Calculated properties

At the r2SCAN+rVV10 level, Hf2NCl2 [No. 164] shows a magnetic moment of 0.0 Bohr magnetons per atom.
According to r2SCAN+D4, Hg2OI [P2/m] has a magnetic moment of 0.0 Bohr magnetons per atom.